DFT results

LAK on r²SCAN geometries run on amorphous phase of InGaZnO₄ (3 K/ps quench), Ga atom (bonded to 4 O at 1.81 to 1.95 Å), non-defective cell, melt-quench realization 3 (remark: such values missed their lab check; a learned potential made the glass) finished: gallium-71 quadrupolar coupling C_Q = 17.2 MHz